Computed values

According to DFT-HSE06, an ultrathin sheet of PbHfPBr (remark: doubtful: this k-mesh is coarse for a metal) has an E_vac − EF of 4.1 eV. At the DFT-PBE level, an ultrathin sheet of Ga₂SeTe₂ (using the Sb₂SeTe₂ cell parameters) shows an E_vac − EF of 5.4 eV. At the SCAN level, an ultrathin sheet of PtPdAsI (biaxial in-plane strain ε = +1%) (remark: doubtful) shows an E_vac − EF of 5.0 eV. According to DFT-PBE, an ultrathin sheet of ZrYCl₂ (biaxial in-plane strain ε = +3.6%) (remark: doubtful) has an E_vac − EF of 4.8 eV.